DFT results

Within HSE06, an interfacial N dangling bond backed by three Ga, with H added, in Si₃N₄/GaN(11̄00) (within GaN, 1.1 Å from interface no. 2) (remark: one site in one model; a lower structure may be missing; not checked against measurements) is found to have a H dissociation energy to an interstitial site 5.3 Å into GaN, EF at EV of GaN (positive if bound) of 1.77 eV, a ΔEb (positive if bound) with respect to H_i 5.3 Å deep in the GaN, EF at midgap(GaN) of 3.33 eV and an energy gained by moving H from an interstitial site 5.3 Å into GaN to the bound site, EF at the conduction-band edge of GaN of 2.50 eV.